First-principles data

| compound | symmetry | system | functional | remark | result |
|---|---|---|---|---|---|
| triclinic (H₃O)K₃(HSO₄)₄ | P1, No. 1 | - | G0W0 with the Bethe-Salpeter equation (from r2SCAN) | - | computed G0W0+BSE optical gap 8.37 eV; lowest direct exciton energy (G0W0+BSE) 8.38 eV; computed binding energy of the exciton associated with the optical gap 1.36 eV |
| orthorhombic RbCr₂SbO₆ | Cmcm, No. 63 | - | r2SCAN+U | - | ΔHf -2.11 eV per atom |
| monoclinic Cu₃Ni₂S₁₂ | P2/m, No. 10 | - | r2SCAN+rVV10 | the magnetic order is undecided | magnetic moment 0.10 Bohr magnetons per atom |
| cubic Tl₃(SO₄)F | Fm3̄m, No. 225 | - | r2SCAN+rVV10 | - | atomic volume 18.6 Å³ per atom |
| monoclinic CaNiF₅ | C2/c, No. 15 | - | GGA-PBE | - | magnetic moment 0.00 Bohr magnetons per atom |
| trigonal CaCu₂S₂ | P3̄m1, No. 164 | - | HSEsol | - | atomic volume 16.8 Å³ per atom |
| alpha-AgF₂ | Pbca, No. 61 | bands: r2scan | constrained RPA (on r2SCAN's bands without spin) | - | Hubbard parameter U of the frontier d bands in the constrained random-phase approximation 2.7 eV; cRPA U/W ratio of the frontier d bands 1.57; ratio of the intersite electron-transfer energy cost to the hopping-induced orbital broadening 1.68 |
| triclinic K₄SnSb₂F₁₄ | P1̄, No. 2 | - | r²SCAN | - | ρ 3.82 g/cc; formation energy with respect to competing phases -8 meV atom⁻¹; E_coh 4.00 eV per atom |